Simulation summary

According to mTASK, WTaAgO6 [R3] has a DFT energy gap at the mTASK level of 2.42 eV.